Simulation summary

We ran DFT (PBEsol) on the (11$\bar{2}$0) surface plane of Sr$_{2}$AsCl (R$\bar{3}$m) (8.9 Å film) and found that its valence band maximum below the vacuum level is 3.58 eV.

When the (100) surface plane of AuSn (Pnma) (17.3 Å film) is calculated with DFT-LDA (remark: doubtful: it includes the strain energy of another functional's geometry), the surface formation energy is 0.88 J/m2.

When a neutral Ta interstitial in TaW3S4Se4 (Imm2) (24-atom cell, from the pure elements) is calculated with DFT-LDA (remark: doubtful: it includes the strain energy of another functional's geometry), the formation energy is 0.70 eV.

We ran vdW-DF-C09 on Sr2Pt2SiGe5 (Amm2) (remark: doubtful: it includes the strain energy of another functional's geometry) and found that its E$_{f}$ is -0.69 eV atom⁻¹.

When the (001) surface plane of Ti$_{2}$Pd$_{5}$ (C2/c) (7.1 Å film) is calculated with DFT (PBEsol), the surface formation energy is 2.02 J/m2.

We ran DFT (PBEsol) on MgY$_{4}$Zn$_{2}$Al (R$\bar{3}$m) and found that its bulk elastic modulus is 59 GPa.

When an Al dopant on a Ge site in Sr$_{2}$Cu$_{3}$Ga$_{4}$Ge (P$\bar{4}$m2) (1 in 4) is calculated with HISS, the density of states within about 0.4 eV of the Fermi energy is 0.314 states/eV per atom.

We ran HSE06 hybrid DFT on the (010) surface plane of NiCu$_{5}$Al$_{4}$ (Cm) (8.1 Å film) and found that its density of states within about 0.2 eV of the Fermi energy is 0.304 states/eV per atom.

We ran MVS on Sc2HfGe2 (P4/mbm) and found that its density of states within about 0.2 eV of the Fermi energy is 0.667 states/eV per atom.

We ran optB88-vdW on rhombohedral Bi (remark: doubtful) and found that its density of states within about 0.4 eV of the Fermi energy is 0.170 states/eV per atom.

We ran HSE06 hybrid DFT on BaSrMgZnN (Pmmm) and found that its density of states within about 0.4 eV of the Fermi energy is 0.572 states/eV per atom.

When the (11-20) surface of ScCuIn (P63/mmc) (4.5 Å film) is calculated with DFT-LDA (remark: doubtful: it includes the strain energy of another functional's geometry), the surface formation energy is 1.47 J/m2.